Computed values

melt-quenched amorphous InGaZnO<sub>4</sub> (quench rate 3 K/ps), Ga atom (bonded to 6 O; 3.77 Å from the defect) at interstitial H (charge -1; as H on metal; nearest metals In at 1.8 Å, Zn at 2.5 Å, Ga at 2.9 Å, In at 3.1 Å and Ga at 3.1 Å)
functional: r²SCAN
remark: such values missed their lab check; a learned potential made the glass; usually not the lowest form at this charge; includes a lasting rearrangement of the glass
quadrupole coupling C_Q of ⁷¹Ga: 10.6 MHz
field-gradient asymmetry η: 0.57

amorphous In-Ga-Zn-O (In:Ga:Zn = 1:1:2), Ga atom (bonded to 4 O; 3.59 Å from the defect) (the lower in coupling of 2 such) at an O vacancy holding two H (charge 0; as two H on metals; the missing O was bonded to 1 In, 1 Ga and 2 Zn; nearest metals In at 2.1 Å, Zn at 2.1 Å, Zn at 2.1 Å, Ga at 2.5 Å and Zn at 3.4 Å)
functional: LAK on r²SCAN geometries
remark: such values missed their lab check; a learned potential made the glass
quadrupole coupling C_Q of ⁷¹Ga: -11.0 MHz

amorphous In-Ga-Zn-O (In:Ga:Zn = 2:3:1), Ga atom (bonded to 4 O; 3.13 Å from the defect) at interstitial H (charge -1; as a hydroxyl; nearest metals Ga at 2.5 Å, In at 2.7 Å, Ga at 2.9 Å, In at 2.9 Å and Ga at 3.1 Å)
functional: LAK on r²SCAN geometries
remark: such values missed their lab check; a learned potential made the glass; metals trap two of the electrons, and in HSE06 such forms are almost never as stable as charge +1
quadrupole coupling C_Q of ⁷¹Ga: 20.1 MHz

amorphous oxide of In and Ga in the atomic ratio 1:5, Ga atom (bonded to 5 O; 3.53 Å from the defect) at an O vacancy (charge 0; the missing O was bonded to 1 In and 2 Ga; nearest metals In at 1.8 Å, Ga at 1.8 Å, Ga at 3.0 Å, Ga at 3.1 Å and Ga at 3.5 Å)
functional: HSE06 on r²SCAN geometries
remark: such values missed their lab check; a learned potential made the glass
quadrupole coupling C_Q of ⁷¹Ga: 10.5 MHz

amorphous oxide of In and Ga in the atomic ratio 2:1, Ga atom (bonded to 4 O and 1 H; to 5 O without the defect; 1.77 Å from the defect) at an O vacancy holding two H (charge +2; as one H on metal and a hydroxyl; the missing O was bonded to 1 In and 2 Ga; nearest metals Ga at 1.8 Å, Ga at 2.0 Å, In at 2.6 Å, In at 3.3 Å and In at 3.3 Å)
functional: r²SCAN
remark: such values missed their lab check; a learned potential made the glass; includes a lasting rearrangement of the glass
quadrupole coupling C_Q of ⁷¹Ga: 12.4 MHz
field-gradient asymmetry η: 0.28

amorphous Ga2O3, Ga atom (bonded to 5 O; 3.97 Å from the defect) at interstitial H (charge -1; as H on metal; nearest metals Ga at 1.5 Å, Ga at 2.6 Å, Ga at 3.4 Å, Ga at 3.4 Å and Ga at 3.5 Å)
functional: LAK on r²SCAN geometries
remark: such values missed their lab check; a learned potential made the glass; usually not the lowest form at this charge; the sign means little, as η is near 1
quadrupole coupling C_Q of ⁷¹Ga: 6.6 MHz

amorphous oxide of Ga and Zn in the atomic ratio 1:1, Ga atom (with a share of the trapped electrons; neighbours O at 1.87, 1.93 and 1.98 Å; nearest metal Ga at 2.47 Å; 1.66 Å from the defect) at an O vacancy holding one H (charge -1; as H on metal; the missing O was bonded to 2 Ga and 2 Zn; nearest metals Ga at 1.1 Å, Ga at 1.7 Å, Zn at 2.3 Å, Zn at 2.4 Å and Zn at 3.5 Å)
functional: HSE06 on r²SCAN geometries
remark: such values missed their lab check; a learned potential made the glass; metals trap two of the electrons
quadrupole coupling C_Q of ⁷¹Ga: -22.4 MHz
field-gradient asymmetry η: 0.52

amorphous Ga-Zn oxide (Ga:Zn = 5:1), Ga atom (bonded to 5 O at 1.92 to 1.97 Å), defect-free, quenched sample 3
functional: LAK on r²SCAN geometries
remark: such values missed their lab check; a learned potential made the glass
quadrupole coupling C_Q of ⁷¹Ga: 13.9 MHz

amorphous In-Ga-Zn-O (In:Ga:Zn = 1:3:6), Ga atom (bonded to 4 O; 3.45 Å from the defect) at interstitial H (charge +1; as a hydroxyl; nearest metals Zn at 2.3 Å, Zn at 2.4 Å, Zn at 2.8 Å, Zn at 2.9 Å and In at 2.9 Å)
functional: LAK on r²SCAN geometries
remark: such values missed their lab check; a learned potential made the glass; the sign means little, as η is near 1
quadrupole coupling C_Q of ⁷¹Ga: 19.6 MHz

amorphous oxide of In and Ga in the atomic ratio 1:1, Ga atom (bonded to 5 O at 1.82 to 2.09 Å), defect-free, melt-quenched sample 8
functional: r²SCAN with semicore states
remark: such values missed their lab check; a learned potential made the glass
quadrupole coupling C_Q of ⁷¹Ga: -15.1 MHz

amorphous oxide of In and Ga in the atomic ratio 1:2, Ga atom (bonded to 4 O; 2.42 Å from the defect) at interstitial H (charge +1; as a hydroxyl; nearest metals Ga at 2.4 Å, Ga at 2.4 Å, Ga at 3.0 Å, Ga at 3.1 Å and In at 3.4 Å)
functional: LAK on r²SCAN geometries
remark: such values missed their lab check; a learned potential made the glass
quadrupole coupling C_Q of ⁷¹Ga: 19.1 MHz

amorphous oxide of Ga and Zn in the atomic ratio 2:1, Ga atom (bonded to 5 O; 3.13 Å from the defect) at interstitial H (charge -1; as H on metal; nearest metals Ga at 1.6 Å, Zn at 2.1 Å, Ga at 2.3 Å, Ga at 2.9 Å and Ga at 3.1 Å)
functional: HSE06 on r²SCAN geometries
remark: such values missed their lab check; a learned potential made the glass; usually not the lowest form at this charge; includes a lasting rearrangement of the glass; the sign means little, as η is near 1
quadrupole coupling C_Q of ⁷¹Ga: -25.2 MHz